[DFT-PBEsol] BaSr3TiCoO8 (Amm2, No. 38): average distance between Ba and its 9 nearest neighbours = 2.691 Å
[DFT (r2SCAN)] BaSr3V2O8 (Amm2, No. 38): average distance between Ba and its 9 nearest neighbours = 2.716 Å